formula  space group  system  functional  work function [eV]
SrLaO2(O2)  Cm  (100) slab, terminated by O over O, O and La  DFT (r2SCAN)  5.71
TiPd3Al  Cmcm  (001) slab, terminated by TiPd3Al over TiPd3Al  DFT (r2SCAN)  4.46
Nb6RuPd  Pm-3  (111) slab, terminated by a half-occupied layer of Pd over 3 Nb  DFT (r2SCAN)  3.68
CrFe3Al2  Cmmm  (021) slab, terminated by Al over Fe  DFT (r2SCAN)  4.49
VW2MnB4  Pmm2  (001) slab, terminated by B over W and Mn  DFT (r2SCAN)  4.74
TiAl2  I41/amd  (001) surface, ending in Al over Ti  DFT (r2SCAN)  4.32
MnIr5  P2/m  (001) slab, terminated by 2 Ir over MnIr  DFT (r2SCAN)  5.32
Ca3Ga4Ge2  C2/m  (201) surface, ending in half a plane of Ca over Ga  DFT (r2SCAN)  3.12
Fe5Pt  Cmmm  (010) slab, terminated by FePt over 2 Fe  DFT (r2SCAN)  4.44
NiAs-type LaI  -  (10-11) slab, terminated by I over La  r²SCAN+rVV10  2.83
InCr3VTe8  R3m  (10-11) slab, terminated by In over 4 Te  r²SCAN+rVV10  5.42
Li4P2O8·4H2O  P21/c  (001) slab, terminated by H (out of OH) over O (out of OH), O, H, H, H, O, PO, LiO, O, 2 Li, O, LiO, PO, O, H, H, H, O, OH, OH and O  DFT (r2SCAN)  6.58